Calculated properties

Sr2MgS3 (space group Pnma) was studied in r2SCAN shifted to the HSE06 gap, where its refractive index at 589 nm (along a) equals 2.18, its refractive index at 589 nm (along b) equals 2.16 and its refractive index at 589 nm (along c) equals 2.17.